DFT results

Within ωB97M-V//r²SCAN+rVV10, the reaction Hf(acac)2* + F* + Hacac(g) → Hf(acac)3* + HF(g) at the added Hf atom (originally bonded to 6 F) on HfF4(100) carrying one additional HfF4 formula unit (surface unit cell of 1.52 nm²) (remark: not checked against measurements; a state may be metastable; crowded by its periodic images) is found to have an energy change on ligand uptake of -0.48 eV. Within HSE06-D3(BJ)//r²SCAN+rVV10, the reaction GaCl2* + F* + HCl(g) → GaCl3* + HF(g) at a top Ga atom (originally bonded to 5 F) on amorphous GaF3 (1.39 nm² cell) (remark: not checked against measurements; a state may be metastable; one site of one small amorphous model) is found to have an energy change on ligand uptake of 0.00 eV.